First-principles data

- BaCa3B16O28 (space group Pm): G₀W₀@r2SCAN, before the exciton calculated fundamental gap from G0W0 without electron–hole interaction 10.58 eV
- yttrium oxybromide (space group #166): G₀W₀@r2SCAN, before the exciton calculated fundamental gap from G0W0 without electron–hole interaction 6.23 eV
- Ca2 Cl2 Se1 (space group #164): G₀W₀@r2SCAN, before the exciton calculated fundamental gap from G0W0 without electron–hole interaction 5.72 eV
- Rb2Ac2SeS3 (space group R3m): G₀W₀@r2SCAN, before the exciton calculated fundamental gap from G0W0 without electron–hole interaction 4.22 eV
- rutile SnO2 (space group P42/mnm): G₀W₀@r2SCAN, before the exciton calculated fundamental gap from G0W0 without electron–hole interaction 3.41 eV
- Al1 B6 Ga5 O18 (space group #147): G₀W₀@r2SCAN, before the exciton calculated fundamental gap from G0W0 without electron–hole interaction 7.44 eV
- In1 Li1 Se4 Zn2 (space group #7): G₀W₀@r2SCAN, before the exciton calculated fundamental gap from G0W0 without electron–hole interaction 2.74 eV
- Br2 Cs1 (space group #139): G₀W₀@r2SCAN, before the exciton calculated fundamental gap from G0W0 without electron–hole interaction 3.79 eV
- O23 S6 Sc4 (space group #1): G₀W₀@r2SCAN, before the exciton calculated fundamental gap from G0W0 without electron–hole interaction 7.48 eV
- lithium metaborate (space group #19): G₀W₀@r2SCAN, before the exciton calculated fundamental gap from G0W0 without electron–hole interaction 11.49 eV
- H4 K2 O12 S3 (space group #43): G₀W₀@r2SCAN, before the exciton calculated fundamental gap from G0W0 without electron–hole interaction 9.56 eV
- B1 Cs1 Na2 P2 (space group #139): G₀W₀@r2SCAN, before the exciton calculated fundamental gap from G0W0 without electron–hole interaction 3.57 eV
- F2 In1 O4 Re1 (space group #1): G₀W₀@r2SCAN, before the exciton calculated fundamental gap from G0W0 without electron–hole interaction 5.03 eV
- Ca2PCl (space group R-3m): G₀W₀@r2SCAN, before the exciton calculated fundamental gap from G0W0 without electron–hole interaction 2.96 eV
- potassium hexachlorohafnate (space group #148): G₀W₀@r2SCAN, before the exciton calculated fundamental gap from G0W0 without electron–hole interaction 7.41 eV
- Li4 O6 Ti1 Zr1 (space group #5): G₀W₀@r2SCAN, before the exciton calculated fundamental gap from G0W0 without electron–hole interaction 5.23 eV
- Al1 Br2 Li1 Se1 (space group #20): G₀W₀@r2SCAN, before the exciton calculated fundamental gap from G0W0 without electron–hole interaction 6.08 eV
- Be2 O8 P2 Sr1 (space group #147): G₀W₀@r2SCAN, before the exciton calculated fundamental gap from G0W0 without electron–hole interaction 9.95 eV
- rock-salt BaSe (space group Fm-3m): G₀W₀@r2SCAN, before the exciton calculated fundamental gap from G0W0 without electron–hole interaction 3.59 eV
- lithium gallium sulfide (space group #122): G₀W₀@r2SCAN, before the exciton calculated fundamental gap from G0W0 without electron–hole interaction 4.97 eV
- calcium fluoroberyllate (space group #88): G₀W₀@r2SCAN, before the exciton calculated fundamental gap from G0W0 without electron–hole interaction 13.07 eV
- calcium fluorosilicate (space group #225): G₀W₀@r2SCAN, before the exciton calculated fundamental gap from G0W0 without electron–hole interaction 12.73 eV
- Al1 Cl1 Se1 (space group #62): G₀W₀@r2SCAN, before the exciton calculated fundamental gap from G0W0 without electron–hole interaction 5.75 eV
- C2 N4 Sr1 Zn1 (space group #122): G₀W₀@r2SCAN, before the exciton calculated fundamental gap from G0W0 without electron–hole interaction 6.04 eV
- K1 S2 Sc1 (space group #166): G₀W₀@r2SCAN, before the exciton calculated fundamental gap from G0W0 without electron–hole interaction 3.55 eV
- KCdCl3 (space group R-3): G₀W₀@r2SCAN, before the exciton calculated fundamental gap from G0W0 without electron–hole interaction 6.65 eV
- Cs2(N3)Br (space group P4/mbm): G₀W₀@r2SCAN, before the exciton calculated fundamental gap from G0W0 without electron–hole interaction 6.88 eV
- Ca1 Cl4 N2 Ti2 (space group #12): G₀W₀@r2SCAN, before the exciton calculated fundamental gap from G0W0 without electron–hole interaction 3.68 eV
- Ba3Si4B4O17 (space group P1): G₀W₀@r2SCAN, before the exciton calculated fundamental gap from G0W0 without electron–hole interaction 8.59 eV
- Cl6 Rb1 Ta1 (space group #15): G₀W₀@r2SCAN, before the exciton calculated fundamental gap from G0W0 without electron–hole interaction 5.13 eV
- K1 Sc1 Se4 Sr2 (space group #65): G₀W₀@r2SCAN, before the exciton calculated fundamental gap from G0W0 without electron–hole interaction 3.49 eV
- ilmenite-type magnesium metagermanate: G₀W₀@r2SCAN, before the exciton calculated fundamental gap from G0W0 without electron–hole interaction 6.98 eV